Calculated properties

KNaPtH₆ (No. 149) by r2SCAN meta-GGA -> effective hole mass parallel to the ab plane 1.5 m₀, hole effective mass along the c axis 4.0 m₀
Zr₃ZnAl₃ (No. 12) by r2SCAN meta-GGA -> interband imaginary permittivity ε″ at 0.5 eV 35, interband imaginary permittivity ε″ at 0.75 eV 28, interband imaginary permittivity ε″ at 1 eV 23, interband imaginary permittivity ε″ at 1.25 eV 19, interband imaginary permittivity ε″ at 1.5 eV 17, interband imaginary permittivity ε″ at 2 eV 16
NbV₂Ru₃ (No. 123), Ru-99 Moessbauer spectrometry by r2SCAN meta-GGA -> average Mössbauer isomer shift (IS) referenced to ruthenium metal 0.09 mm/s
Nb₂CSe (No. 194) by r2SCAN meta-GGA -> average Bader volume of Nb 12.8 Å³, average Bader volume of C 11.9 Å³, average Bader volume of Se 22.3 Å³
AgPdSbTe₃ (No. 62) by r²SCAN+rVV10 -> average Bader volume of Ag 20.8 Å³, average Bader volume of Pd 19.4 Å³, average Bader volume of Sb 26.4 Å³, average Bader volume of Te 31.0 Å³
GdIr₂B₂ (No. 70) by r2SCAN meta-GGA -> absolute local spin moment on Gd including SOC 7.07 Bohr magnetons, total spin magnetic moment with spin-orbit coupling 7.30 μB per formula unit
NaYMgWO₆ (No. 4) by r2SCAN meta-GGA -> V/N 11.4 Å^3/atom
ordered CsBr₀.₂Cl₀.₈ (No. 87) by HSE06 hybrid DFT -> computed minimum direct band gap 5.77 eV, computed E_gap with SO coupling 5.69 eV
Rb2UTe2Se (C2/m) by r²SCAN+rVV10 -> effective mass of holes in the a direction 3.8 m₀, hole effective mass along b 29 m₀
ScFeGa (No. 74) by r2SCAN meta-GGA -> closest Fe–Fe contact distance 2.53 Å, nearest-neighbour Fe–Ga distance 2.55 Å, nearest-neighbour Sc–Fe distance 2.92 Å
Cs₂K₂ZnBi₂ (No. 166) by r²SCAN with spin–orbit coupling -> spin-splitting energy ΔE (VB) 0.00 meV, spin-splitting parameter α of the valence band 0.00 eV Å, magnitude of the conduction-band spin splitting 0.00 meV, conduction band spin splitting parameter α_c 0.00 eV Å
K₆InS₄ (No. 186) by r²SCAN+rVV10 -> PDOS(E_F) of indium 5s orbitals per eV per atom of In 0.14, PDOS(E_F) of indium 5p orbitals per eV per atom of In 0.031, PDOS(E_F) of sulfur 3p orbitals per eV per atom of S 0.041